Computed values

Au2RuCo (I-4m2, no. 119) (lattice parameters set to RuRhAu2 values) was studied in HSE12s (remark: doubtful: the result may have an error that comes from the set-up or the analysis; without LO-TO splitting), where its highest Γ-point phonon frequency equals 365 cm-1.
PbBePAs (I212121, no. 24) was studied in PET-OMat-S (machine-learned potential) (remark: without LO-TO splitting), where its highest Γ-point phonon frequency equals 535 cm-1.
Within PET-OMat-S (machine-learned potential), ordered LaSn0.25Ge0.75 (Cm, no. 8) (under biaxial strain of -3% in the (010) plane) (remark: without LO-TO splitting) is found to have a highest Γ-point phonon frequency of 167 cm-1.
Within r²SCAN, Mn2CaP2 (P-3m1, no. 164) (uniaxial strain ε = -0.75% along [0001]) (remark: without LO-TO splitting) is found to have a highest Γ-point phonon frequency of 360 cm-1.
Within r²SCAN, AsNO (P-4) (remark: without LO-TO splitting) is found to have a highest Γ-point phonon frequency of 970 cm-1.
Within DFT-LDA, SrCaGe (F-43m) (remark: without LO-TO splitting) is found to have a highest Γ-point phonon frequency of 159 cm-1.
W5Mo4 (P-3m1, no. 164) (+1.5% shear deformation between [1-100] and [0001]) was studied in EAM (force field) (remark: without LO-TO splitting), where its highest Γ-point phonon frequency equals 258 cm-1.
FeCrTa2 (P4/mmm, no. 123) was studied in SevenNet-0 (machine-learned potential) (remark: without LO-TO splitting), where its highest Γ-point phonon frequency equals 205 cm-1.
V2ZrC2 (Immm, no. 71) was studied in GGA-PBEsol (remark: without LO-TO splitting), where its highest Γ-point phonon frequency equals 704 cm-1.
Within PET-OMAD-S (machine-learned potential), Ti3Te (Pm-3n, no. 223) (remark: without LO-TO splitting) is found to have a highest Γ-point phonon frequency of 278 cm-1.
CsMgZn3As3 (Pmm2) (on the lattice of CsCdZn3As3) was studied in GGA-PBEsol (remark: without LO-TO splitting), where its highest Γ-point phonon frequency equals 303 cm-1.
GeBi2S2Te2 (R3m, no. 160) was studied in optB88-vdW (remark: without LO-TO splitting), where its highest Γ-point phonon frequency equals 232 cm-1.
Within GGA-PBEsol, MoTi2Ta2P5 (P-6m2, no. 187) (remark: without LO-TO splitting) is found to have a highest Γ-point phonon frequency of 418 cm-1.
Within HSE, rock-salt TaC (Fm-3m) (+3% uniaxial strain along [111]) (remark: without LO-TO splitting) is found to have a highest Γ-point phonon frequency of 559 cm-1.
ordered Mg0.5Zn0.5S (Pmc21, no. 26) was studied in GGA-PBEsol (remark: without LO-TO splitting), where its highest Γ-point phonon frequency equals 351 cm-1.
MoTiSiC3 (P3m1) was studied in r²SCAN (remark: without LO-TO splitting), where its highest Γ-point phonon frequency equals 776 cm-1.